Calculated properties

Q: What does LDA give for a sheet of cobalt chloride in No. 164 (1 layer)?
A: The net magnetization is 1.00 μ_B/atom.

Task: estimate the revPBE result for a (100) film of Fe3C (about 8 Å thick).
Answer: net magnetization 1.65 μ_B/atom

Task: estimate the r2SCAN result for CoRh in No. 38.
Answer: net magnetization 1.41 μ_B/atom

Q: What does LDA give for the (100) surface of PdNi4 in C2/m (10.8 Å film)?
A: The net magnetization is 0.61 μ_B/atom.